InP (space group F-43m), ordered alloy with Si on 1 of 8 P sites, neutral In8P7Si cell of symmetry F-43m; r2SCAN meta-GGA (remark: good to about 1 Å³); misfit volume per Si solute atom with respect to the pure host: 4.0 Å3